Q: What does BEEF-vdW on rescaled rev-vdW-DF2 geometries give for substitutional B at the Ni site 1.4 Å below the Al-terminated NiAl(100) surface (B relaxes off the site) (remark: the same calculation in rev-vdW-DF2 missed its lab check on pure metals; the clean slab may be magnetic)?
A: The substitution energy of B for Ni (B referenced to gas-phase BH3 minus 3/2 H2, Ni to ferromagnetic bulk Ni) is 0.30 eV.

Q: What does BEEF-vdW on rescaled rev-vdW-DF2 geometries give for sulfur replacing one silicon atom 0.5 Å beneath the C54-phase TiSi2(131) surface terminated by silicon and titanium (axes a < b < c) (remark: the same calculation in rev-vdW-DF2 missed its lab check on pure metals; run without spin, though it may be magnetic)?
A: The incorporation energy of S in place of Si (vs. gaseous H2S less H2 for S, crystalline Si for the removed atom) is -0.67 eV and the impurity segregation energy, E(this site) − E(same site type 4.6 Å deep) is -0.64 eV.